Calculated properties

[r2SCAN meta-GGA] Ge2MnZr in P4/nmm: volume = 16.8 Å³/atom
[DFT-LDA] SeTeZr2 in Amm2: volume = 21.1 Å³/atom